Simulation summary

r2SCAN on HSE06 geometries run on diamond cubic Si (space group Fd-3m), Sb on Si's site next to Zn on Si's site, charge 0, spin 1/2, about Cs symmetry, nucleus: Si with 3 Si at 2.33 to 2.36 Å and 1 Zn at 2.40 Å, with the most spin, mean of 2 alike (remark: probably depends on the cell's size) finished: spin density integrated over the atom's Voronoi cell = 0.133 electrons